Computed values

We ran hybrid DFT (HSE06) on Bi$_{2}$O$_{2}$S (space group Pnnm) and found that its calculated band gap is 1.5 eV. When K4BeP2 (space group R-3m) is calculated with HSEsol, the calculated band gap is 1.8 eV. We ran hybrid DFT (HSE06) on Cs$_{2}$NaAgCl$_{6}$ (space group I4/mmm) and found that its calculated band gap is 0.9 eV. When KTl$_{3}$Br$_{4}$ (space group Pm-3m) is calculated with hybrid DFT (HSE06), the calculated band gap is 2.7 eV. We ran r²SCAN+U on NaOsMoO$_{6}$ (space group P3) and found that its calculated band gap is 0.9 eV. We ran r²SCANh on SrAg3O4 (space group Pm-3n) and found that its calculated band gap is 0.0 eV. When Cu$_{2}$Nb$_{3}$S$_{6}$ (space group Cm) is calculated with DFT (PBE), the calculated band gap is 0.0 eV. Experimentally, ZnSe (F-43m) has a band gap of 2.7 eV (p-type). When zinc-blende ZnSe (space group F-43m) is calculated with an optimally tuned hybrid with spin-orbit coupling, the calculated band gap is 2.8 eV. We ran r²SCAN+rVV10 on NiZrI$_{6}$ (space group R3) and found that its calculated band gap is 1.5 eV. When inverse spinel CuFe$_{2}$O$_{4}$ (space group Imma) is calculated with hybrid DFT (HSE06), the calculated band gap is 2.3 eV. We ran optB86b-vdW on BaYAgTe$_{3}$ (space group Cmcm) and found that its calculated band gap is 0.7 eV. When MnTiSe2 (space group P-3m1) is calculated with hybrid DFT (HSE06), the calculated band gap is 1.2 eV.